Calculated properties

* uncovered Au(100) substrate, recoil ejection of Au from the surface, kick along the outward normal to the Au atom, which has 8 Au-Au bonds to the surface and is outermost, 1.35 nm² cell at 0 K, one trajectory after a recoil of 4.465 eV: r²SCAN molecular dynamics net upward shift of the gold atom 24.9 fs into the trajectory 0.51 Å, net upward shift of the gold atom 52.64 fs into the trajectory 1.05 Å, net upward shift of the gold atom 83.38 fs into the trajectory 1.58 Å, net upward shift of the gold atom 112.35 fs into the trajectory 2.03 Å, net upward shift of the gold atom 154.35 fs into the trajectory 2.56 Å, net upward shift of the gold atom 202.35 fs into the trajectory 3.05 Å